We ran HSE06 with spin–orbit coupling on monoclinic cobalt diantimonide [P2<sub>1</sub>/c, #14] and found that its undoped Seebeck coefficient (best conducting, 300 K) is 7 μV/K, its undoped Seebeck coefficient (best conducting, 600 K) is 9 μV/K, its undoped Seebeck coefficient (best conducting, 900 K) is 2 μV/K, its undoped Seebeck coefficient (second, 300 K) is -14 μV/K, its undoped Seebeck coefficient (second, 600 K) is -32 μV/K and its undoped Seebeck coefficient (second, 900 K) is -32 μV/K.